First-principles data

C6Mn2N6Ru in P-31m, trigonal | DFT-r2SCAN | conduction-band effective mass 1.22 m_e
In3O6Sc in R-3, rhombohedral | DFT (LDA) | conduction-band effective mass 0.25 m_e
C18H12N4 in P-1, triclinic, at 1 GPa | rVV10 | conduction-band effective mass 0.97 m_e
BaC2O6Zn in R-3m, rhombohedral | r²SCAN-L | conduction-band effective mass 0.67 m_e
GeMgO6Te in P312, trigonal | r²SCAN-L | conduction-band effective mass 0.38 m_e
Ge2O8SiSn in Pmmm, orthorhombic | DFT-PBEsol | conduction-band effective mass 0.24 m_e
cesium silver bismuth chloride double perovskite in Fm-3m, cubic | GLLB-SC | conduction-band effective mass 0.37 m_e
F2O9Pb2Ti4 in C2/m, monoclinic | DFT (LDA) | conduction-band effective mass 1.64 m_e
Cs3VO2S2 in Imm2 | DFT-PBEsol | conduction-band effective mass 1.71 m_e
ZrGeSiN4 in Imma, +1% biaxial strain in the (001) plane, other dimensions held | DFT-PBEsol | conduction-band effective mass 0.36 m_e
C12H32N2O9 in C2, monoclinic | HSE03 | conduction-band effective mass 2.98 m_e
C2H8FN4O4P in Cc, monoclinic, -1% uniaxial strain along [001] | HSE06+D3 | conduction-band effective mass 3.15 m_e
BaAlInPo4 in P422 | DFT-r2SCAN | conduction-band effective mass 0.17 m_e
CClN in I4mm, tetragonal, at 3 GPa | rVV10 (remark: doubtful: two programs disagree under rVV10) | conduction-band effective mass 1.10 m_e
O5SnW in C2, monoclinic | DFT-PBEsol | conduction-band effective mass 1.20 m_e
C2H6Br5SeTa in Cmc21, orthorhombic | HSE06+D3(BJ) (remark: doubtful) | conduction-band effective mass 3.44 m_e
Al3Ga2N5 in Imm2, orthorhombic | DFT-r2SCAN | conduction-band effective mass 0.27 m_e
WSSe in P-6m2 | GFN1-xTB (tight binding) (remark: doubtful: it relaxed to a cell whose proportions differ from the given one's by over 8%) | conduction-band effective mass 0.58 m_e
N-niobium pentoxide, +3% biaxial strain in the (100) plane | DFT-r2SCAN | conduction-band effective mass 0.69 m_e [observed: unstrained Nb2O5 (phase not stated): electron mass 3 m_e (density-of-states)]
CsRb3P2F10 in Pmm2 | r²SCAN+D4 (remark: doubtful) | conduction-band effective mass 1.20 m_e
SiN2 in Pa-3, +2.4% biaxial strain in the (001) plane, other dimensions held | DFT-HSE06 | conduction-band effective mass 0.57 m_e
CsLuCdS3 in Cmcm | SCAN | conduction-band effective mass 0.58 m_e
C9H8BrNO2 in P-1, triclinic | r²SCAN+D4 (remark: doubtful) | conduction-band effective mass 3.36 m_e
Cd2MgS6Zn3 in Pm, monoclinic | DFT-r2SCAN | conduction-band effective mass 0.20 m_e